According to r²SCAN+rVV10, Cl7 Mg2 Rb3 (#139) has an E above hull of 0.0 meV/atom, an E_coh of 3.59 eV/atom and a density of 2.87 g/cm^3.